Calculated properties

Calculations on Pt on the Si site in zinc-blende GeSi (modeled as ordered, uncharged defect) with r2SCAN (remark: rough, as its electronic state depends on the k-points; rough, as an atom is too loosely held to be harmonic) yield an on-site IFC of Pt (softest axis) of 11.9 eV/Å², a middle eigenvalue of the on-site force-constant matrix of Pt of 11.9 eV/Å² and a largest eigenvalue of the on-site force-constant matrix of Pt of 17.1 eV/Å².
Calculations on Pt on Ga's site in wurtzite GaN in P63mc (neutral, 3 unpaired electrons) with HSE06 yield an on-site IFC of Pt (softest axis) of 10.9 eV/Å², a middle eigenvalue of the on-site force-constant matrix of Pt of 10.9 eV/Å² and a largest eigenvalue of the on-site force-constant matrix of Pt of 11.7 eV/Å².